crystal  space group  case  theory  remark  result  expt.
GaF3  R-3c  -  r²SCAN  -  net moment 0.00 μB per atom  -
HoNiBi2 intermetallic  P4/nmm, No. 129  -  r²SCAN  4f moments left out  net moment 0.00 μB per atom  -
LaAuSb  P63/mmc  (10-13) surface  r2SCAN+rVV10  -  surface energy 1.00 J/m²  -
LaY2Ni9 intermetallic  R-3m, No. 166  -  r²SCAN  -  density 8.09 g/cm³; energy above competing phases 5 meV/atom; cohesive energy 4.82 eV/atom; states at Fermi level 0.81 per eV per atom  -
TlPbLaF6 (thallium lead lanthanum fluoride)  P-6, No. 174  -  r²SCAN  -  energy of formation -3.27 eV per atom  -
K4MgCdO4  C2  -  r²SCAN  -  net moment 0.00 μB per atom  -
WS2 grown at 1100 °C (anion share 0.7) with Nb at a doping level of 10^18.5 cm⁻³  -  -  Ours   (r2SCAN)  -  log10 of the holes per cm³ 17.94; acceptor level 0.110 eV; supersaturation -1.26 eV  -
zinc hexafluorostannate  Pn-3, No. 201  -  HSE  -  theoretical band gap 6.29 eV  -
ZrAu2 intermetallic  I4/mmm, No. 139  (110) face  r2SCAN+rVV10  -  surface energy 1.49 J/m²  -
Y2GeI2  R-3m, No. 166  -  rev-vdW-DF2  -  energy of formation -1.29 eV per atom  -
Li3OI  P63/mmc, No. 194  -  r2SCAN+rVV10  -  volume 17.6 Å³ per atom  -
Ho2NiBi4 intermetallic  P-4m2, No. 115  -  r²SCAN  -  volume 26.7 Å³ per atom  -
NpB2  P6/mmm  -  GGA-PBE  -  density 13.13 g/cm³; energy above competing phases -62 meV/atom; cohesive energy 6.32 eV/atom; states at Fermi level 0.74 per eV per atom  density = 12.47 g/cm³ (hexagonal, theoretical density)
La2PBr2  P-3m1, No. 164  -  vdW-DF3-opt2  -  net moment 0.00 μB per atom  -
LaPd2In intermetallic  Fm-3m, No. 225  (110) face  GGA-PBE  -  work function 2.96 eV  -
lithium tellurate  P-1, No. 2  element: Li, temperature: 600, vacancies: 2  PET-MAD corrected by r2SCAN, by classical dynamics  -  log10 of Li's tracer diffusion coefficient (or its upper limit) at 600 K with 2% of its sites empty, in dynamics under a potential corrected by DFT -6.51 cm²/s; log ionic conductivity of Li (or its upper limit) at 600 K with 2% of its sites empty -1.49 log₁₀ of S/cm; activation energy of Li's diffusion with 2% of its sites empty, in dynamics under a potential corrected by DFT 0.27 eV  -
Ba2ScInO5 (barium scandium indium oxide)  P4/nmm, No. 129  -  r²SCAN  -  volume 16.0 Å³ per atom  -
Ba3AuN  Pm-3m  -  r2SCAN+rVV10  -  density 6.44 g/cm³; energy above competing phases 153 meV/atom; cohesive energy 3.59 eV/atom; states at Fermi level 0.79 per eV per atom  -
URh2Cd2 intermetallic  I4/mmm, No. 139  -  r²SCAN  -  energy of formation -0.35 eV per atom  -
NiGeTe  P21/c, No. 14  -  GGA-PBEsol  -  energy of formation -0.24 eV per atom  -
CaPb3  Pm-3m  (221) surface  GGA-PBE  -  surface energy 0.47 J/m²  -
NV⁻ center in 3C-SiC with Sn at a back site under (+0.5, +0.5, 0)% strain  -  -  Ours   (PBE, 216 sites)  -  zero-field splitting D 913.1 MHz; contact coupling a of ¹³C at C1 71.5 MHz; dipolar coupling b of ¹³C at C1 22.2 MHz  -
CaRu2Si2 (calcium ruthenium silicide)  I4/mmm, No. 139  -  r²SCAN  -  density 5.88 g/cm³; cohesive energy 5.59 eV/atom; states at Fermi level 0.289 per eV per atom  -
PbAl2S4  I422  -  GGA-PBEsol  -  theoretical least direct gap 2.24 eV  -